Simulation summary

TiCoRuAl (F-43m) was studied in r²SCAN + spin-orbit coupling (remark: The undoped crystal's own electrons and holes change the coefficient by 10 μV/K or more up to 10¹⁹ per cm³ at 300 K, up to 10²⁰ at 600 K and up to 10²⁰ at 900 K, and the second set's often at heavier doping and lower temperature too. Those values hang on the gap, and on giving electrons and holes the same relaxation time. HSE06 gives these bands a gap of 0.80 eV), where its intrinsic electron or hole concentration at room temperature equals 3.3e+18 cm⁻³, its intrinsic electron or hole concentration at 600 K equals 3.6e+19 cm⁻³ and its intrinsic electron or hole concentration at 900 K equals 1.1e+20 cm⁻³.